Relaxed structures from a DFT study of these cases:
- an O vacancy with added F near the interface of amorphous Al2O3 on SnO(001)
- an O vacancy near the interface of amorphous Al2O3 on SnO(001)

They can include metastable forms and reference structures, such as a clean host or a free molecule. Learned potentials proposed many of the starting structures, and made any amorphous part.

A periodic cell (Al50O122Sn48), relaxed in r2SCAN+rVV10:
220
Lattice="10.7281 0 0 0 10.7281 0 0 0 28.4067" pbc="T T T"
Sn 7.12 2.017 1.645
Sn 4.554 4.669 1.646
Sn 9.989 4.791 1.624
Sn 7.17 7.438 1.624
Sn 9.737 10.165 1.644
Sn 1.788 2.066 1.703
Sn 1.845 7.485 1.863
Sn 4.318 10.033 1.86
O 8.584 3.429 2.669
O 5.689 0.638 2.821
O 0.339 0.789 2.825
O 5.936 6.004 2.785
O 3.251 6.066 2.796
O 8.623 6.116 2.752
O 5.74 8.68 2.84
O 0.372 8.851 2.817
O 8.36 0.768 2.924
O 5.898 3.319 2.901
O 3.217 3.378 2.882
O 0.528 3.47 2.908
O 0.585 6.162 2.917
O 8.427 8.801 2.854
O 2.999 0.706 2.97
O 3.049 8.719 3.156
Sn 7.281 4.717 3.908
Sn 4.48 2.038 4.034
Sn 9.798 2.124 3.962
Sn 1.893 4.735 4.02
Sn 4.553 7.313 4.038
Sn 9.82 7.465 3.97
Sn 7.088 10.092 4.002
Sn 1.632 10.16 4.082
Sn 1.808 2.002 6.493
Sn 7.169 1.987 6.485
Sn 4.589 4.648 6.488
Sn 9.952 4.695 6.476
Sn 1.842 7.366 6.488
Sn 7.208 7.356 6.482
Sn 4.423 10.015 6.493
Sn 9.781 10.057 6.489
O 5.759 0.622 7.604
O 0.398 0.671 7.612
O 3.224 3.317 7.617
O 8.592 3.343 7.577
O 3.253 5.999 7.597
O 8.616 6.028 7.611
O 0.42 8.717 7.592
O 5.791 8.672 7.607
O 3.076 0.636 7.663
O 8.437 0.665 7.69
O 5.908 3.306 7.705
O 0.537 3.354 7.685
O 0.576 6.035 7.673
O 5.938 5.989 7.655
O 3.113 8.678 7.713
O 8.475 8.705 7.688
Sn 4.494 1.964 8.787
Sn 9.853 2.004 8.774
Sn 1.909 4.676 8.776
Sn 7.278 4.665 8.774
Sn 4.529 7.327 8.777
Sn 9.89 7.365 8.778
Sn 1.742 10.035 8.782
Sn 7.106 10.029 8.786
Sn 1.84 1.889 11.235
Sn 9.977 4.544 11.216
Sn 4.675 4.594 11.239
Sn 1.929 7.301 11.214
Sn 7.183 1.926 11.309
Sn 7.183 7.314 11.259
Sn 4.445 9.986 11.305
Sn 9.786 10.024 11.259
O 3.294 3.232 12.284
O 3.317 5.945 12.315
O 8.665 5.945 12.32
O 0.431 8.623 12.332
O 0.403 0.579 12.374
O 5.763 0.597 12.441
O 0.59 3.248 12.429
O 8.632 3.262 12.383
O 0.629 5.949 12.372
O 5.815 8.649 12.413
O 3.074 0.576 12.48
O 8.434 0.565 12.481
O 5.95 3.283 12.527
O 5.99 5.96 12.458
O 3.123 8.618 12.497
O 8.502 8.603 12.515
Sn 9.931 7.258 13.332
Sn 2 4.565 13.465
Sn 4.493 1.947 13.625
Sn 9.905 1.946 13.614
Sn 7.318 4.611 13.605
Sn 4.541 7.266 13.599
Sn 1.745 9.975 13.589
Sn 7.112 9.984 13.623
O 10.493 4.657 15.496
Al 10.405 6.611 15.871
O 1.523 6.343 16.047
Al 1.366 4.593 16.425
O 0.065 8.242 16.672
O 2.517 3.41 16.779
Al 9.508 4.392 16.949
O 8.927 6.074 16.853
Al 1.883 7.804 16.985
O 0.524 1.461 17.162
O 8.57 2.972 17.296
O 8.832 0.022 17.352
O 3.402 0.618 17.647
Al 2.132 1.939 17.576
Al 3.69 9.556 17.558
O 5.792 3.954 17.723
Al 9.805 9.285 17.708
Al 9.654 1.546 17.763
O 0.263 4.679 17.938
O 8.245 8.491 17.958
O 5.534 9.354 17.956
Al 7.268 10.175 18.206
Al 7.033 2.912 18.334
Al 8.312 6.797 18.341
O 4.217 6.873 18.469
O 6.687 1.206 18.679
O 1.653 7.075 18.657
O 6.698 6.553 18.869
Al 5.533 7.876 18.983
Al 5.823 5.006 19.094
O 10.696 9.325 19.23
Al 0.45 5.821 19.318
O 2.907 9.509 19.283
O 9.476 1.745 19.439
Al 3.3 0.51 19.461
O 2.287 1.978 19.468
O 9.388 6.091 19.55
Al 3.207 6.126 19.653
O 7.157 3.995 19.813
Al 1.577 8.434 19.96
O 7.459 9.992 19.958
O 1.894 4.921 20.089
O 4.571 5.149 20.394
Al 6.49 0.736 20.465
O 4.602 0.602 20.601
Al 2.083 3.239 20.724
O 5.636 8.298 20.726
O 0.47 7.057 20.78
Al 10.142 9.624 20.897
Al 9.915 2.065 21.005
O 2.909 7.308 21.02
O 6.269 2.255 21.443
Al 9.376 6.525 21.359
O 8.965 8.353 21.414
O 1.169 9.483 21.378
Al 7.216 8.991 21.494
O 0.597 2.953 21.573
Al 7.25 3.827 21.606
O 3.565 3.11 21.718
O 9.967 0.444 21.775
O 8.836 3.112 21.931
O 7.803 5.725 21.897
Al 4.385 7.867 21.894
Al 4.643 1.756 21.962
Al 1.402 6.293 22.128
O 6.828 10.643 22.136
Al 4.307 4.784 22.202
O 10.518 5.462 22.417
O 4.916 6.441 22.732
O 2.592 5.172 22.894
O 3.721 9.163 22.931
Al 1.931 9.264 22.911
Al 10.081 3.814 23.024
O 5.96 4.265 23.018
Al 6.668 6.31 23.134
O 6.875 8.188 23.075
O 1.427 7.624 23.358
Al 10.47 0.58 23.489
O 4.355 1.01 23.536
Al 7.372 0.564 23.631
O 1.269 10.533 23.898
O 10.513 2.254 23.976
O 8.954 10.654 24.133
O 7.255 2.214 24.163
Al 4.616 9.917 24.312
O 9.07 4.321 24.431
O 3.955 3.576 24.646
Al 2.616 4.722 24.642
Al 5.82 3.287 24.689
O 7.097 6.565 24.845
O 6.381 10.326 24.816
Al 6.891 8.383 24.883
Al 3.695 1.744 25.093
Al 1.41 7.299 25.068
O 5.077 8.334 25.209
O 1.033 4.227 25.252
Al 8.325 2.914 25.502
O 2.872 6.314 25.462
O 10.628 6.623 25.592
O 3.558 10.533 25.613
O 2.067 1.76 25.725
Al 0.452 2.46 25.652
Al 10.038 4.941 25.789
O 1.392 8.824 25.849
Al 1.632 10.661 25.846
O 5.252 1.95 25.892
O 6.912 3.961 25.942
Al 9.079 10.538 25.927
O 8.437 8.802 26.027
O 10.66 0.543 26.08
Al 4.291 7.147 26.3
Al 6.284 0.655 26.414
O 7.984 1.116 26.431
Al 7.014 5.654 26.357
O 9.809 3.242 26.527
Al 9.525 7.494 26.74
O 8.694 5.916 26.923
O 5.52 6.194 27.023
O 3.395 8.176 27.436
Al 3.855 9.923 27.374
O 5.506 10.403 27.573
Al 1.561 8.633 27.655
O 2.113 10.348 27.705
O 10.617 8.13 27.936

A periodic cell (Al50O122Sn48), relaxed in r2SCAN+rVV10:
220
Lattice="10.7281 0 0 0 10.7281 0 0 0 28.4067" pbc="T T T"
Sn 1.819 2.026 1.737
Sn 7.155 1.96 1.693
Sn 4.594 4.61 1.69
Sn 10.015 4.738 1.665
Sn 7.199 7.37 1.668
Sn 9.753 10.124 1.684
Sn 1.867 7.439 1.859
Sn 4.343 9.983 1.881
O 8.62 3.37 2.716
O 5.97 5.941 2.836
O 3.282 6.018 2.808
O 8.653 6.058 2.799
O 0.392 8.807 2.833
O 5.718 0.575 2.852
O 0.367 0.747 2.851
O 3.257 3.33 2.922
O 5.935 3.256 2.948
O 0.563 3.429 2.947
O 0.616 6.118 2.939
O 5.757 8.619 2.858
O 8.447 8.741 2.885
O 3.028 0.656 2.996
O 8.389 0.709 2.977
O 3.07 8.671 3.166
Sn 9.836 2.072 4.007
Sn 1.929 4.698 4.049
Sn 7.315 4.656 3.96
Sn 9.858 7.415 4.003
Sn 7.107 10.027 4.038
Sn 4.51 1.977 4.073
Sn 4.569 7.262 4.064
Sn 1.66 10.106 4.105
Sn 1.844 1.942 6.545
Sn 7.205 1.912 6.54
Sn 4.637 4.576 6.541
Sn 10.001 4.632 6.53
Sn 1.892 7.308 6.542
Sn 7.255 7.282 6.536
Sn 4.457 9.942 6.548
Sn 9.816 9.993 6.543
O 8.635 3.272 7.619
O 3.307 5.935 7.642
O 0.461 8.66 7.641
O 5.79 0.543 7.656
O 0.429 0.614 7.658
O 3.106 0.571 7.711
O 8.467 0.594 7.749
O 0.581 3.297 7.744
O 3.268 3.251 7.67
O 5.994 5.909 7.706
O 0.631 5.978 7.723
O 8.67 5.959 7.668
O 5.832 8.594 7.652
O 8.517 8.633 7.743
O 5.95 3.227 7.764
O 3.155 8.613 7.783
Sn 4.53 1.89 8.842
Sn 9.89 1.94 8.828
Sn 1.959 4.615 8.831
Sn 7.327 4.589 8.828
Sn 4.58 7.253 8.835
Sn 9.94 7.301 8.833
Sn 1.777 9.975 8.838
Sn 7.141 9.952 8.842
Sn 1.876 1.818 11.313
Sn 4.732 4.502 11.32
Sn 10.049 4.471 11.28
Sn 2.006 7.234 11.304
Sn 7.259 7.222 11.337
Sn 9.832 9.939 11.335
Sn 7.218 1.828 11.376
Sn 4.48 9.882 11.394
O 0.422 0.524 12.44
O 3.339 3.151 12.367
O 8.68 3.175 12.416
O 0.721 5.873 12.432
O 3.399 5.862 12.398
O 8.75 5.858 12.392
O 0.495 8.559 12.395
O 3.105 0.495 12.54
O 5.792 0.489 12.517
O 0.637 3.187 12.524
O 6.078 5.849 12.527
O 5.873 8.541 12.491
O 8.461 0.48 12.56
O 5.997 3.174 12.613
O 3.185 8.53 12.633
O 8.563 8.517 12.598
Sn 10.014 7.174 13.419
Sn 2.056 4.492 13.56
Sn 4.529 1.847 13.688
Sn 9.936 1.87 13.672
Sn 7.393 4.512 13.664
Sn 4.616 7.165 13.688
Sn 1.782 9.905 13.692
Sn 7.16 9.884 13.699
O 10.615 4.69 15.635
Al 10.555 6.668 15.986
O 1.7 6.345 16.223
Al 1.433 4.613 16.614
O 10.674 8.307 16.559
O 8.958 6.092 16.901
Al 9.561 4.432 17.041
O 2.636 3.557 17.137
Al 2.629 7.532 17.19
O 8.831 0.079 17.308
O 0.54 1.706 17.265
O 8.638 3.009 17.502
Al 3.771 9.803 17.49
Al 9.788 9.298 17.606
O 5.801 4.001 17.674
Al 9.68 1.548 17.843
Al 2.158 2.048 17.811
O 3.327 0.724 17.854
O 8.206 8.567 18.004
O 5.589 9.458 17.965
O 0.262 4.731 18.084
Al 7.279 10.238 18.17
Al 7 2.955 18.325
O 4.073 6.913 18.314
Al 8.268 6.856 18.332
O 6.669 1.251 18.677
O 1.649 7.13 18.706
O 6.597 6.609 18.764
Al 5.442 7.941 18.902
Al 5.807 5.03 19.059
O 2.961 9.354 19.067
O 10.614 9.465 19.2
Al 0.412 5.955 19.379
O 9.543 1.308 19.57
O 9.36 6.236 19.581
O 2.148 1.96 19.67
Al 3.142 6.211 19.686
Al 2.961 0.297 19.794
O 7.127 4.052 19.799
Al 1.452 8.633 19.881
O 7.62 10.162 19.972
O 1.834 5.047 20.213
O 4.547 5.254 20.33
Al 6.373 0.808 20.447
Al 9.46 10.105 20.44
O 4.509 0.615 20.628
O 5.624 8.383 20.648
Al 2.044 3.333 20.789
O 0.461 7.316 20.793
O 2.946 7.37 21.044
Al 9.948 2.059 21.056
O 1.819 10.021 21.069
O 8.865 8.503 21.312
O 6.2 2.324 21.406
Al 9.354 6.72 21.36
Al 7.152 9.03 21.512
O 0.545 3.067 21.615
Al 7.224 3.89 21.592
O 3.552 3.227 21.729
O 9.992 0.433 21.81
O 8.819 3.167 21.838
Al 4.574 1.822 21.947
O 7.802 5.822 21.88
Al 4.408 7.95 21.892
Al 1.429 6.453 22.067
O 6.764 10.698 22.1
Al 4.291 4.885 22.184
O 10.523 5.605 22.342
O 4.934 6.512 22.702
Al 2.034 9.499 22.724
Al 10.074 3.923 22.937
O 2.582 5.304 22.881
O 3.801 9.244 22.939
O 5.957 4.344 22.987
Al 6.671 6.362 23.131
O 6.822 8.256 23.075
O 1.437 7.867 23.227
Al 10.441 0.591 23.522
O 4.318 1.11 23.535
Al 7.328 0.622 23.602
O 1.301 10.629 23.832
O 10.426 2.304 23.933
O 7.231 2.285 24.103
O 8.892 10.687 24.111
O 9.057 4.418 24.337
Al 4.608 9.992 24.34
O 3.938 3.684 24.633
Al 2.599 4.838 24.612
Al 5.802 3.365 24.662
O 7.094 6.642 24.833
O 6.355 10.411 24.811
Al 1.389 7.462 24.934
Al 6.872 8.453 24.888
Al 3.673 1.845 25.086
O 1.01 4.308 25.169
O 5.074 8.415 25.235
Al 8.332 2.995 25.412
O 2.831 6.447 25.398
O 10.614 6.734 25.461
Al 0.427 2.55 25.574
O 3.544 10.626 25.619
O 2.037 1.847 25.697
Al 10.028 5.041 25.697
Al 1.626 0.012 25.809
O 1.369 8.925 25.815
O 5.237 2.046 25.873
O 6.923 4.036 25.884
Al 9.039 10.607 25.902
O 10.635 0.597 25.979
O 8.415 8.87 26.021
Al 7.01 5.719 26.338
Al 4.263 7.216 26.284
Al 6.264 0.755 26.413
O 7.967 1.201 26.398
O 9.795 3.336 26.446
Al 9.539 7.561 26.678
O 8.713 5.983 26.855
O 5.489 6.232 26.976
O 3.374 8.25 27.42
Al 3.834 10.003 27.382
Al 1.552 8.693 27.607
O 5.477 10.512 27.573
O 2.086 10.415 27.692
O 10.633 8.146 27.895

A periodic cell (Al50O122Sn48, charge +1, net moment 1 μB), relaxed in r2SCAN+rVV10:
220
Lattice="10.7281 0 0 0 10.7281 0 0 0 28.4067" pbc="T T T"
Sn 7.139 1.941 1.697
Sn 1.806 1.978 1.732
Sn 4.546 4.595 1.7
Sn 9.963 4.708 1.671
Sn 7.178 7.354 1.68
Sn 9.775 10.082 1.68
Sn 1.859 7.386 1.865
Sn 4.369 9.95 1.881
O 8.576 3.353 2.764
O 5.923 5.93 2.845
O 8.605 6.037 2.832
O 5.733 0.561 2.883
O 0.38 0.701 2.882
O 5.889 3.246 2.947
O 3.21 3.291 2.942
O 0.519 3.384 2.937
O 3.243 5.969 2.88
O 0.572 6.073 2.948
O 5.779 8.604 2.917
O 8.463 8.723 2.895
O 0.406 8.762 2.858
O 3.043 0.62 3.002
O 8.402 0.691 2.971
O 3.082 8.63 3.172
Sn 9.825 2.036 4.008
Sn 7.264 4.64 3.969
Sn 9.844 7.385 4.007
Sn 7.129 10.014 4.045
Sn 4.49 1.952 4.07
Sn 1.877 4.649 4.056
Sn 4.551 7.242 4.086
Sn 1.679 10.064 4.105
Sn 1.826 1.918 6.519
Sn 7.185 1.909 6.514
Sn 4.572 4.574 6.516
Sn 9.935 4.613 6.503
Sn 1.851 7.282 6.515
Sn 7.216 7.279 6.511
Sn 4.466 9.943 6.524
Sn 9.825 9.975 6.516
O 5.801 0.55 7.65
O 8.583 3.263 7.625
O 3.239 5.921 7.643
O 8.601 5.948 7.65
O 0.454 8.633 7.635
O 0.439 0.587 7.653
O 3.118 0.558 7.686
O 8.478 0.585 7.702
O 3.216 3.238 7.659
O 5.9 3.233 7.713
O 0.529 3.271 7.691
O 0.56 5.95 7.688
O 5.924 5.915 7.675
O 3.146 8.602 7.721
O 5.826 8.599 7.651
O 8.508 8.626 7.702
Sn 4.51 1.891 8.819
Sn 9.872 1.923 8.804
Sn 1.892 4.593 8.807
Sn 7.262 4.588 8.806
Sn 4.537 7.253 8.81
Sn 9.899 7.284 8.809
Sn 1.784 9.955 8.814
Sn 7.149 9.952 8.818
Sn 1.854 1.816 11.274
Sn 7.196 1.849 11.343
Sn 4.668 4.518 11.288
Sn 9.981 4.469 11.258
Sn 1.944 7.217 11.261
Sn 7.195 7.23 11.298
Sn 4.47 9.902 11.345
Sn 9.814 9.943 11.289
O 3.294 3.152 12.328
O 0.423 0.508 12.396
O 8.633 3.183 12.414
O 0.631 5.866 12.401
O 3.318 5.865 12.367
O 8.669 5.869 12.36
O 0.455 8.542 12.361
O 5.84 8.567 12.45
O 3.1 0.496 12.499
O 5.788 0.516 12.473
O 8.458 0.485 12.496
O 0.591 3.173 12.456
O 5.996 5.874 12.486
O 3.147 8.541 12.528
O 8.527 8.527 12.528
O 5.951 3.2 12.551
Sn 9.945 7.181 13.372
Sn 1.994 4.483 13.532
Sn 9.917 1.867 13.646
Sn 7.321 4.53 13.646
Sn 1.767 9.901 13.627
Sn 4.504 1.865 13.66
Sn 4.554 7.187 13.651
Sn 7.14 9.904 13.652
O 10.523 4.613 15.607
Al 10.448 6.572 15.922
O 1.559 6.309 16.089
Al 1.39 4.576 16.568
O 0.118 8.243 16.646
O 8.954 6.083 16.899
O 2.572 3.452 16.985
Al 1.959 7.802 16.983
Al 9.533 4.402 17.072
O 8.839 0.056 17.277
O 0.502 1.626 17.272
O 8.602 2.998 17.53
Al 3.738 9.684 17.532
O 5.774 4.054 17.647
Al 9.843 9.311 17.622
O 3.283 0.627 17.838
Al 2.135 1.981 17.777
Al 9.639 1.534 17.854
O 8.285 8.545 17.937
O 5.59 9.392 17.938
O 0.274 4.718 18.048
Al 7.278 10.213 18.15
Al 6.931 2.991 18.348
Al 8.326 6.855 18.367
O 4.314 6.693 18.474
O 6.669 1.246 18.667
O 1.678 7.113 18.665
O 6.717 6.647 18.888
Al 5.704 5.149 19.008
Al 5.486 7.912 18.966
O 3.042 9.287 19.137
O 10.665 9.446 19.203
Al 0.459 5.923 19.374
O 9.523 1.264 19.575
O 2.179 1.945 19.64
O 9.416 6.189 19.581
Al 3.19 6.169 19.695
Al 2.985 0.271 19.793
O 7.054 4.087 19.783
Al 1.526 8.579 19.938
O 7.622 10.118 19.94
O 1.854 5.012 20.183
Al 6.391 0.792 20.442
O 4.538 5.164 20.429
Al 9.478 10.087 20.433
O 4.527 0.595 20.629
O 5.633 8.392 20.7
Al 2.056 3.302 20.785
O 0.489 7.287 20.79
Al 9.928 2.048 21.048
O 2.94 7.35 21.049
O 1.838 10.011 21.082
O 8.886 8.482 21.295
O 6.207 2.307 21.406
Al 9.369 6.694 21.359
Al 7.173 9.01 21.525
O 0.531 3.055 21.578
Al 7.203 3.9 21.558
O 9.999 0.422 21.807
O 3.518 3.174 21.789
O 8.803 3.165 21.826
Al 4.585 1.801 21.949
O 7.816 5.817 21.89
Al 4.408 7.921 21.91
Al 1.437 6.439 22.087
O 6.821 10.692 22.091
Al 4.294 4.848 22.223
O 10.533 5.592 22.353
O 4.938 6.498 22.745
Al 2.048 9.495 22.74
Al 10.063 3.913 22.925
O 2.579 5.292 22.904
O 5.974 4.326 23.005
O 3.81 9.221 22.958
Al 6.684 6.351 23.145
O 6.859 8.248 23.098
O 1.442 7.862 23.236
Al 10.457 0.595 23.509
O 4.352 1.084 23.544
Al 7.353 0.617 23.604
O 1.31 10.627 23.842
O 10.456 2.306 23.93
O 7.255 2.272 24.129
O 8.918 10.693 24.125
Al 4.632 9.986 24.337
O 9.077 4.409 24.351
O 3.957 3.681 24.642
Al 2.613 4.831 24.632
Al 5.827 3.36 24.668
O 6.38 10.404 24.819
O 7.105 6.632 24.854
Al 1.409 7.455 24.941
Al 6.898 8.445 24.903
Al 3.693 1.844 25.078
O 1.034 4.304 25.216
O 5.098 8.418 25.269
Al 8.348 2.994 25.429
O 2.851 6.445 25.415
O 10.637 6.729 25.483
Al 0.445 2.546 25.581
O 3.555 10.61 25.614
O 2.058 1.84 25.696
Al 10.053 5.031 25.707
Al 1.637 0.015 25.798
O 1.378 8.925 25.82
O 5.25 2.038 25.88
O 6.938 4.029 25.906
Al 9.06 10.61 25.912
O 10.655 0.601 26.012
O 8.444 8.868 26.043
Al 4.286 7.204 26.299
Al 6.279 0.746 26.414
O 7.981 1.186 26.434
Al 7.028 5.713 26.356
O 9.81 3.327 26.462
Al 9.564 7.556 26.691
O 8.732 5.983 26.883
O 5.514 6.232 27.018
Al 3.851 9.99 27.344
O 3.385 8.238 27.439
Al 1.569 8.698 27.595
O 5.477 10.524 27.596
O 2.115 10.409 27.709
O 10.662 8.136 27.925

A periodic cell (Al50O122Sn48, charge +1, net moment 1 μB), relaxed in r2SCAN+rVV10:
220
Lattice="10.7281 0 0 0 10.7281 0 0 0 28.4067" pbc="T T T"
Sn 7.145 2.014 1.691
Sn 1.81 2.069 1.744
Sn 4.575 4.67 1.692
Sn 10.001 4.775 1.669
Sn 7.187 7.421 1.667
Sn 9.751 10.159 1.69
Sn 1.852 7.483 1.881
Sn 4.33 10.042 1.892
O 8.606 3.411 2.724
O 5.951 6.003 2.842
O 3.262 6.074 2.826
O 8.636 6.099 2.796
O 5.71 0.636 2.853
O 0.362 0.779 2.857
O 5.922 3.317 2.938
O 3.241 3.382 2.923
O 0.549 3.462 2.95
O 0.598 6.152 2.942
O 5.747 8.682 2.857
O 0.383 8.84 2.853
O 8.438 8.782 2.888
O 3.024 0.708 3.009
O 8.385 0.75 2.962
O 3.063 8.727 3.165
Sn 9.825 2.11 4.008
Sn 7.3 4.708 3.96
Sn 9.838 7.452 4.008
Sn 7.1 10.079 4.035
Sn 4.503 2.037 4.074
Sn 1.912 4.738 4.056
Sn 4.562 7.319 4.069
Sn 1.652 10.152 4.115
Sn 7.205 1.977 6.546
Sn 4.621 4.646 6.545
Sn 9.983 4.669 6.537
Sn 1.874 7.344 6.545
Sn 7.24 7.346 6.54
Sn 9.819 10.032 6.547
Sn 1.844 1.98 6.551
Sn 4.461 10.014 6.551
O 0.439 0.639 7.675
O 3.114 0.627 7.736
O 5.798 0.621 7.673
O 8.477 0.645 7.746
O 0.571 3.323 7.747
O 3.259 3.306 7.668
O 8.626 3.322 7.651
O 0.609 6.005 7.734
O 3.284 5.989 7.669
O 5.968 5.99 7.722
O 8.647 6.008 7.668
O 0.455 8.687 7.654
O 5.828 8.674 7.667
O 5.942 3.308 7.761
O 3.15 8.667 7.761
O 8.511 8.684 7.752
Sn 4.53 1.963 8.844
Sn 9.892 1.976 8.833
Sn 1.943 4.652 8.834
Sn 7.31 4.656 8.833
Sn 4.563 7.325 8.834
Sn 9.924 7.34 8.835
Sn 1.781 10.011 8.839
Sn 7.146 10.017 8.844
Sn 1.896 1.841 11.332
Sn 10.025 4.495 11.29
Sn 4.707 4.594 11.319
Sn 1.981 7.251 11.292
Sn 7.227 7.309 11.336
Sn 9.856 9.985 11.342
Sn 7.235 1.919 11.373
Sn 4.508 9.994 11.383
O 3.333 3.213 12.356
O 3.354 5.922 12.448
O 8.702 5.914 12.389
O 0.503 8.562 12.422
O 0.47 0.507 12.502
O 8.497 0.541 12.542
O 5.831 0.61 12.532
O 0.63 3.186 12.518
O 8.677 3.233 12.472
O 0.671 5.881 12.46
O 3.188 8.596 12.541
O 5.874 8.666 12.5
O 3.139 0.552 12.607
O 5.998 3.304 12.578
O 6.025 5.984 12.559
O 8.566 8.577 12.606
Sn 9.981 7.211 13.393
Sn 2.041 4.508 13.559
Sn 9.943 1.901 13.692
Sn 4.558 1.955 13.717
Sn 7.361 4.599 13.671
Sn 4.59 7.275 13.674
Sn 1.826 9.917 13.675
Sn 7.172 9.985 13.695
O 10.557 4.63 15.616
Al 10.478 6.581 15.915
O 1.598 6.309 16.15
Al 1.409 4.568 16.573
O 0.175 8.246 16.702
O 8.966 6.082 16.9
Al 9.542 4.394 17.046
O 2.617 3.537 17.116
Al 1.98 7.74 17.086
O 3.453 0.744 17.175
O 8.884 0.035 17.3
O 0.58 1.608 17.254
O 8.655 2.96 17.519
Al 2.258 1.93 17.631
Al 9.849 9.28 17.648
Al 3.863 9.892 17.564
O 5.835 3.97 17.676
Al 9.724 1.512 17.843
O 8.265 8.527 17.95
O 5.604 9.438 17.954
O 0.252 4.705 18.063
Al 7.319 10.217 18.151
Al 7.013 2.908 18.336
Al 8.29 6.827 18.345
O 4.052 7.09 18.335
O 6.68 1.2 18.681
O 1.588 7.143 18.722
O 6.624 6.582 18.762
Al 5.479 7.911 18.906
O 2.792 9.562 18.959
Al 5.84 4.996 19.06
O 10.625 9.414 19.254
Al 0.414 5.887 19.393
O 2.285 1.841 19.539
O 9.545 1.242 19.566
Al 3.167 6.248 19.608
O 9.37 6.194 19.589
O 7.145 4.011 19.809
O 7.63 10.091 19.95
Al 1.444 8.576 19.955
Al 2.866 0.231 20.078
O 1.886 5.024 20.138
O 4.551 5.262 20.28
Al 6.394 0.745 20.454
Al 9.451 10.061 20.467
Al 2.097 3.278 20.639
O 5.635 8.377 20.647
O 4.506 0.542 20.668
O 0.458 7.256 20.834
Al 9.969 2.006 21.041
O 2.936 7.412 20.986
O 1.824 9.939 21.166
O 8.87 8.451 21.324
O 6.225 2.267 21.39
Al 9.36 6.665 21.378
O 0.603 2.999 21.473
Al 7.162 8.977 21.528
O 3.574 3.186 21.642
Al 7.249 3.839 21.603
O 10.025 0.385 21.812
O 8.851 3.114 21.834
O 7.815 5.773 21.891
Al 4.415 7.92 21.878
Al 4.606 1.804 21.96
Al 4.295 4.847 22.131
Al 1.426 6.386 22.093
O 6.811 10.655 22.091
O 10.539 5.523 22.337
O 4.938 6.469 22.657
Al 2.049 9.406 22.826
Al 10.092 3.862 22.945
O 2.608 5.258 22.86
O 5.95 4.293 22.96
O 3.818 9.19 22.962
Al 6.666 6.314 23.13
O 6.817 8.207 23.08
O 1.452 7.78 23.265
Al 10.465 0.549 23.534
O 4.327 1.076 23.531
Al 7.338 0.582 23.609
O 10.519 2.274 23.878
O 1.315 10.577 23.861
O 7.236 2.249 24.093
O 8.906 10.662 24.108
O 9.062 4.353 24.334
Al 4.624 9.935 24.37
O 3.946 3.629 24.619
Al 2.619 4.792 24.603
Al 5.802 3.318 24.661
O 7.089 6.586 24.831
O 6.366 10.366 24.808
Al 6.88 8.4 24.899
Al 1.401 7.395 24.984
Al 3.682 1.793 25.094
O 1.021 4.276 25.15
O 5.085 8.363 25.249
Al 8.322 2.946 25.435
O 2.851 6.39 25.411
O 10.612 6.684 25.472
Al 0.45 2.516 25.559
O 3.556 10.586 25.63
O 2.05 1.808 25.712
Al 10.027 4.992 25.696
O 1.388 8.876 25.831
Al 1.635 10.699 25.84
O 5.248 2 25.872
O 6.919 3.992 25.883
Al 9.048 10.565 25.902
O 10.64 0.566 25.955
O 8.419 8.826 26.01
Al 7.009 5.673 26.346
Al 4.272 7.175 26.312
Al 6.273 0.711 26.421
O 7.974 1.165 26.389
O 9.809 3.283 26.432
Al 9.535 7.514 26.688
O 8.712 5.932 26.852
O 5.5 6.191 26.994
O 3.383 8.214 27.44
Al 3.842 9.968 27.417
Al 1.553 8.655 27.639
O 5.497 10.453 27.569
O 2.085 10.381 27.697
O 10.624 8.119 27.892
